Simulation summary

Formula  Symmetry  Case  Theory  Shortest Li–Te bond length, q = 0 [Å]  Li displacement from the ideal lattice site, charge state 0 [Å]  Shortest Li–Te bond length, q = -2 [Å]  Li displacement from the ideal lattice site, charge state -2 [Å]
α-arsenic telluride  C2/m  Li replacing As, 4i Wyckoff site, 3 Te neighbours, mean distance 2.67 Å  HSE06  2.85  0.44  2.69  0.30